dissociation of adsorbed O₂ into 2 O adatoms on Ir(211) at a Cp coverage of 1.6 nm⁻², 1.82 nm² cell by RPBE//rev-vdW-DF2 (remark: any barrier to entering the layer is left out) => energy of the transition state relative to the gas-phase reactant -2.00 eV
the reaction SiH2Cl2* → SiHCl2* + H* on Si-terminated NiSi2(111) precovered with 5.2 CH2CHCH2 per nm², 1.15 nm² cell by RPBE//rev-vdW-DF2 (remark: the layer has a lower arrangement that the search missed; the barrier may be too high, as the path starts above the reactants' lowest state; the surface itself rearranges; the layer rearranges into a higher form than its reference, and a lower one may exist; the search may have missed a lower arrangement of the layer) => energy of the transition state relative to the gas-phase reactant 2.98 eV, energy of the transition state less that on the clean surface, both relative to the gas 2.20 eV
the reaction CH3OH* → CH3O* + H* on Rh(211) precovered with 9.4 CO per nm², 1.07 nm² cell by r2SCAN+rVV10//rev-vdW-DF2 (remark: the same calculation in rev-vdW-DF2 missed its lab check on clean surfaces' barriers; the layer rearranges into a higher form than its reference, and a lower one may exist; any barrier to entering the layer is left out; the slab's lower magnetic state isn't used) => energy of the transition state relative to the gas-phase reactant -0.01 eV
reaction Ni(iPr-dad)2* → Ni(iPr-dad)* + iPr-dad* on Ni/Si-terminated NiSi(111) precovered with 3.9 Cl per nm², 1.54 nm² cell, iPr-dad: 1,4-diisopropyl-1,4-diazabutadiene by RPBE//rev-vdW-DF2 (remark: the search may have missed a lower arrangement of the layer) => energy of the transition state relative to the gas-phase reactant 1.95 eV
the reaction Ti(N(CH3)2)2Cl2* → Ti(N(CH3)2)2Cl* + Cl* on Al-terminated γ-TiAl(110) precovered with 7.3 Cl per nm², 1.37 nm² cell by RPBE//rev-vdW-DF2 (remark: the layer has a lower arrangement that the search missed; the saddle has no imaginary mode on a rigid slab; the surface itself rearranges; counts from the reactant's rearranged layer; the top may be too high, as its layer is in a higher form than the reactant's; the search may have missed a lower arrangement of the layer; may include a further rebuilding of the surface; the layer is metastable; any barrier to entering the layer is left out) => energy of the transition state relative to the gas-phase reactant 2.97 eV
(CH₃)₂NNH₂* → CH₃N(CH₂)NH₂* + H* on Mo(110) already carrying 10.7 × 10¹⁴ CO/cm², 1.12 nm² cell by r2SCAN+rVV10//rev-vdW-DF2 (remark: the same calculation in rev-vdW-DF2 missed its lab check on clean surfaces' barriers; the barrier may be too high, as the path starts above the reactants' lowest state; any barrier to entering the layer is left out; further bonds break past the saddle) => energy of the transition state relative to the gas-phase reactant -0.20 eV
the reaction Co(Me-amd)2* → Co(CH3NC(CH2)NCH3)(Me-amd)* + H* on Si-terminated CoSi2(111) precovered with 5.4 CH3 per nm², 1.49 nm² cell, Me-amd: N,N'-dimethylacetamidinate by r2SCAN+rVV10//rev-vdW-DF2 (remark: the same calculation in rev-vdW-DF2 missed its lab check on clean surfaces' barriers; the surface itself rearranges; may be bound too weakly, as this method favours another spin) => energy of the transition state relative to the gas-phase reactant -1.38 eV, energy of the transition state less that on the clean surface, both relative to the gas 2.27 eV
reaction Ru(acac)2(CO)2* → Ru(CH3C(O)CC(CH3)O)(acac)(CO)2* + H* on Al-terminated RuAl(100) precovered with 4.3 C2H5 per nm², 1.61 nm² cell, acac: acetylacetonate by RPBE//rev-vdW-DF2 (remark: any barrier to entering the layer is left out) => energy of the transition state relative to the gas-phase reactant 3.38 eV
reaction Co(iPr-amd)2* → Co(CH3CH(CH2)NC(CH3)NCH(CH3)CH3)(iPr-amd)* + H* on Co/Si-terminated CoSi(100) precovered with 3.8 I per nm², 1.56 nm² cell, iPr-amd: N,N'-diisopropylacetamidinate by optB88-vdW//rev-vdW-DF2 (remark: the same calculation in rev-vdW-DF2 missed its lab check on clean surfaces' barriers; the barrier may be too high, as the path starts above the reactants' lowest state; the search may have missed a lower arrangement of the layer; any barrier to entering the layer is left out) => energy of the transition state relative to the gas-phase reactant -1.36 eV
CH₃CH(CH₃)OH* → CH₃CH(CH₂)OH* + H* on Ru(0001) already carrying 2.0 × 10¹⁴ CH₂CHCHCH₂/cm², 1.02 nm² cell by rev-vdW-DF2 (remark: this method missed its lab check on clean surfaces' barriers; any barrier to entering the layer is left out) => energy of the transition state relative to the gas-phase reactant 0.09 eV
the reaction Si3H8* → SiH3SiH2* + SiH3* on Si-terminated tetragonal MoSi2(112) precovered with 8.1 Cl per nm², 1.24 nm² cell by r2SCAN+rVV10//rev-vdW-DF2 (remark: the same calculation in rev-vdW-DF2 missed its lab check on clean surfaces' barriers; the layer has a lower arrangement that the search missed; the surface itself rearranges; the layer rearranges into a higher form than its reference, and a lower one may exist; may include a further rebuilding of the surface; DFT didn't follow the whole path) => energy of the transition state relative to the gas-phase reactant 2.45 eV, energy of the transition state less that on the clean surface, both relative to the gas 2.48 eV
the reaction SiH3Cl* → SiH2Cl* + H* on Si-terminated tetragonal WSi2(112) precovered with 16.9 F per nm², 1.24 nm² cell by RPBE//rev-vdW-DF2 (remark: the layer has a lower arrangement that the search missed; the barrier may be too high, as the path starts above the reactants' lowest state; the surface itself rearranges; the layer rearranges into a higher form than its reference, and a lower one may exist; may include a further rebuilding of the surface) => energy of the transition state relative to the gas-phase reactant 3.38 eV